Cs₂AuH₂ (I4/mmm) | r2SCAN+rVV10 | volume per atom 34 Å^3/atom
Ti₄NbSbO₁₃ (P2/m), (0 0 1) face, on: cation | r2SCAN+U | NH₃ adsorption energy at a metal or metalloid cation site -1.09 eV
Be₂InAsTe₂ (Cc) | DFT-HSE06 | theoretical min. direct gap 2.53 eV | theoretical energy gap including spin-orbit interaction 2.00 eV
CaEr₃Co₇Si₇ (P4/nmm) | DFT-r2SCAN | bulk elastic modulus 98 GPa
Fe₇Si₃O₁₀(OH)₈ (P1) | r2SCAN+U+rVV10 | bulk elastic modulus 77 GPa
CuAlP₄ (P4₁), hydrogen interstitial defect | r2SCAN+rVV10, against HSE06's band edges | position of the defect's donor level below E_CBM 0.61 eV | energy of the defect's acceptor level (E_VBM = 0) 0.99 eV | depth ΔE of the deepest defect level from the closer of Ec and Ev 0.61 eV
CsLa₈AlTi₃Ta₈O₄₀ (P-1) | DFT-r2SCAN | mass per unit volume 5.95 g/cm3 | energy relative to the most stable decomposition products 105 meV/atom | energy of cohesion 7.07 eV atom⁻¹
MgBeS2 (Pna21) | DFT-r2SCAN | ΔHf -1.4 eV atom⁻¹